substrate-free HfO2 film with a thickness of 4 cation layers, cut parallel to the (101) plane of the polar Pca21 crystal, 1 O²⁻ relocated to the positive face from the negative face for every 73 Å², 1 by 2 surface cell, polar direction parallel to c
functional: HSE06 on r2SCAN+rVV10 geometries
remark: not checked against measurements; it may have no barrier to the lower form; only metastable
surface energy (mean of both faces): 1.72 J/m2
energy relative to the bulk monoclinic (P21/c) phase: 1048.6 meV per cation
energy change from the bare film (per pair of charges put on the faces, negative if favorable): -0.603 eV
vacuum level at the polarization's positive face minus that at its negative face: -0.03 eV
change in ionisation energy from the bare film (from the bulk band edge, mean of both faces): 0.55 eV

a free-standing (111) film of 2 cation layers cut from monoclinic (P21/c) ZrO2, with 4 × (O replaced by 2 F) on each face per 49 Å² cell
functional: LDA on r2SCAN+rVV10 geometries
remark: not checked against measurements
surface energy (mean of both faces, relative to the crystal and free HF and H2O at 0 K): -0.87 J/m2
energy relative to the bulk monoclinic (P21/c) phase and free HF and H2O at 0 K: -672.3 meV per cation
energy change from the bare film (per O replaced by 2 F, taking up HF and giving off H2O, negative if favorable): -1.824 eV
magnitude of the difference between its faces' vacuum levels: 0.00 eV

freestanding Hf0.5Zr0.5O2 membrane with (100) faces and 6 cation layers, derived from the monoclinic P21/c polymorph, alternating planes of hafnium and zirconium, uptake of 1 HF per 27 Å² cell on each face
functional: HSE06 on r2SCAN+rVV10 geometries
remark: not checked against measurements
surface energy (mean of both faces, relative to the crystal and free HF at 0 K): 0.43 J/m2
energy relative to the bulk monoclinic (P21/c) phase and free HF at 0 K: 122.7 meV per cation
energy change from the bare film (per HF taken up, negative if favorable): -2.200 eV

RhSi (rhodium silicide) (#62), (110) slab, outer planes as cut: Si/Rh2/Si/Si at depths of 0.0/0.5/1.0/1.4 Å, axes: 5.6 × 3.1 × 6.4 Å
functional: RPBE//rev-vdW-DF2
remark: not checked against measurements
surface energy: 1.75 J/m2